Calculated properties

PBEsol predicts that ZrTi3Si4 (Pmm2) has a volume of 15 Å³ per atom.